formula	space group	system	functional	remark	²⁹Si principal hyperfine coupling constant (smallest in magnitude) [MHz]	²⁹Si hyperfine parameter A_2 (principal values ordered by magnitude) [MHz]	²⁹Si HF tensor principal value A_ii (largest in magnitude) [MHz]
diamond cubic Si	Fd-3m	interstitial Fe next to interstitial H, charge 0, spin 3/2, about Cs symmetry, nucleus: Si with 4 Si at 2.34 to 2.35 Å, 4.83 Å from the atom with the most spin	HSE06	the isotropic part lacks core polarization	-8.23	-8.38	-12.2